Calculated properties

Crystal & Case & Method & Remark & Core-level Ir 4f7/2 binding energy (from the Fermi level, calibrated to one measured line) [eV] & Core-level Ir 4f7/2 binding-energy shift (relative to the substrate's own line) [eV] & Initial-state part of the Ir 4f7/2 shift (relative to the substrate's own line) [eV] & Final-state (screening) part of the Ir 4f7/2 shift (relative to the substrate's own line) [eV] \\
\hline
O-covered Ir(111) (0.25 ML, fcc sites, 2×2) & surface Ir atom (bonded to 9 Ir, and to Cl of the adsorbate; 1.2 Å below the adsorbate-free surface's top heavy atom) beside intact adsorbed GeCl4, adsorbed at a surface density of 0.98 × 10¹⁴ per cm² & r2SCAN ΔSCF on r2SCAN+rVV10 geometries & its lab check passed, but had no case like this; at best metastable, as a reacted form is lower & 60.47 & -0.34 & -0.41 & 0.07 \\